According to r²SCAN, BaAu4Al8Si (barium gold aluminum silicide) (P4mm, #99) has a resistivity times mean free path along worst axis of 84.0 ×10⁻¹⁶ Ω m².

At the r²SCAN level, MgAg2 intermetallic (Cmcm, #63) shows a resistivity times mean free path along worst axis of 11.2 ×10⁻¹⁶ Ω m².

At the r²SCAN level, Zr4CoPdAs2 (zirconium cobalt palladium arsenide) (Pm, #6) shows a resistivity times mean free path along worst axis of 34.3 ×10⁻¹⁶ Ω m².

According to r²SCAN, Pd3AgGa2 (P4/mmm) has a resistivity times mean free path along worst axis of 12.7 ×10⁻¹⁶ Ω m².

At the r²SCAN level, Cu3Ag7 (Cm) shows a resistivity times mean free path along worst axis of 10.2 ×10⁻¹⁶ Ω m².

According to r²SCAN, RhPt3In2 (Pmc21) has a resistivity times mean free path along worst axis of 24.7 ×10⁻¹⁶ Ω m².

At the r²SCAN level, CoIr2Ga3 intermetallic (P4/mmm, #123) shows a resistivity times mean free path along worst axis of 45.8 ×10⁻¹⁶ Ω m².

According to r2SCAN+rVV10, P3 Se1 Te4 Y8 (R-3m, #166) has a resistivity times mean free path along worst axis of 55.6 ×10⁻¹⁶ Ω m².

At the r²SCAN level, Ba5In6 intermetallic (P-6m2, #187) shows a resistivity times mean free path along worst axis of 43.5 ×10⁻¹⁶ Ω m² and a spin polarisation of current of 1 %.

At the r²SCAN level, Ti8AlGe2 (titanium aluminum germanide) (C2/m, #12) shows a resistivity times mean free path along worst axis of 44.7 ×10⁻¹⁶ Ω m².

According to r2SCAN+rVV10, In2Sn2Bi intermetallic (I4/mmm, #139) has a resistivity times mean free path along worst axis of 13.6 ×10⁻¹⁶ Ω m².

At the r²SCAN level, SrRuN3 (strontium ruthenium nitride) (P2/m, #10) shows a resistivity times mean free path along worst axis of 69.0 ×10⁻¹⁶ Ω m².

At the r²SCAN level, Ba2BiHfO6 (I4/m) shows a resistivity times mean free path along worst axis of 32.5 ×10⁻¹⁶ Ω m².

At the r²SCAN level, Pt14CuGe (platinum copper germanide) (Cmmm, #65) shows a resistivity times mean free path along worst axis of 8.74 ×10⁻¹⁶ Ω m².

At the r²SCAN level, Pd2Zn5 intermetallic (C2/c, #15) shows a resistivity times mean free path along worst axis of 13.5 ×10⁻¹⁶ Ω m².

According to r²SCAN, CaCo6Ge6 (calcium cobalt germanide) (Immm, #71) has a resistivity times mean free path along worst axis of 30.2 ×10⁻¹⁶ Ω m².

At the r²SCAN level, Ba5 F1 Si3 (I4/mcm, #140) shows a resistivity times mean free path along worst axis of 122 ×10⁻¹⁶ Ω m².

At the r²SCAN level, BaPt2Al5 (Immm) shows a resistivity times mean free path along worst axis of 26.3 ×10⁻¹⁶ Ω m².

According to r²SCAN, CsAu3Ga2 (Pnma) has a resistivity times mean free path along worst axis of 58.4 ×10⁻¹⁶ Ω m².

At the r²SCAN level, LaAg2Ga2 (I4/mmm) shows a resistivity times mean free path along worst axis of 15.0 ×10⁻¹⁶ Ω m².

At the r²SCAN level, Mg2Zn2In3 intermetallic (Cmmm, #65) shows a resistivity times mean free path along worst axis of 12.5 ×10⁻¹⁶ Ω m².

According to r²SCAN, MnFe2Rh intermetallic (I-4m2, #119) has a resistivity times mean free path along worst axis of 11.8 ×10⁻¹⁶ Ω m² and a spin polarisation of current of 22 %.

According to r²SCAN, Mg2Pd3Ga2 intermetallic (C2/m, #12) has a resistivity times mean free path along worst axis of 16.7 ×10⁻¹⁶ Ω m².

According to r²SCAN, CuAuSn intermetallic (I4/mmm, #139) has a resistivity times mean free path along worst axis of 17.4 ×10⁻¹⁶ Ω m².

According to r²SCAN, La2ScPt4Sn3 (P-4m2) has a resistivity times mean free path along worst axis of 33.6 ×10⁻¹⁶ Ω m².

According to r²SCAN, Mn2NiRhN (manganese nickel rhodium nitride) (P4/mmm, #123) has a resistivity times mean free path along worst axis of 15.9 ×10⁻¹⁶ Ω m².

At the r²SCAN level, TaNb2Mn9 (R-3m) shows a resistivity times mean free path along worst axis of 42.5 ×10⁻¹⁶ Ω m².

At the r²SCAN level, V5AlC2 (vanadium aluminum carbide) (Immm, #71) shows a resistivity times mean free path along worst axis of 25.2 ×10⁻¹⁶ Ω m².

According to r²SCAN, Sc4Pd3Al intermetallic (P4/mmm, #123) has a resistivity times mean free path along worst axis of 14.4 ×10⁻¹⁶ Ω m².

According to r²SCAN, YNi3AlB (yttrium nickel aluminum boride) (P6/mmm, #191) has a resistivity times mean free path along worst axis of 12.2 ×10⁻¹⁶ Ω m².

According to r²SCAN, IrPt2Ga8 intermetallic (C2/m, #12) has a resistivity times mean free path along worst axis of 22.2 ×10⁻¹⁶ Ω m².

According to r2SCAN+rVV10, Ba6 I2 Se1 Te3 (C2/m, #12) has a resistivity times mean free path along worst axis of 40.8 ×10⁻¹⁶ Ω m².